| formula | case | functional | remark | Al 2p3/2 XPS peak position on a binding-energy scale zeroed at the adsorbate-free surface's vacuum level and calibrated with one measured line [eV] |
|---|---|---|---|---|
| clean α-Al2O3(0001) surface | surface Al atom (bonded to 3 O, and to O of the adsorbate; 0.3 Å above the adsorbate-free surface's top heavy atom) beside intact adsorbed EtOH, 0.73 nm⁻² coverage | PBEsol ΔSCF on r2SCAN+rVV10 geometries | its calibration, in a metal, may not carry over | 78.50 |